First-principles data

Q: What does DFT-HSE06 give for W on Hf's site in HfO2 [Pca21] (charge -3, spin 1/2, about C1 symmetry, nucleus: Hf with 8 O at 2.03 to 2.86 Å, 3.7 Å from the atom with the most spin) (remark: hardly checked against measurements for such a metal; the electron may be partly the host's own; the isotropic part lacks core polarization)?
A: The Hf-177 isotropic HFCC is 16.8 MHz and the ¹⁷⁷Hf dipolar HFC A$_{dip}$ (A∥ = A$_{iso}$ + 2A_dip) is 0.70 MHz.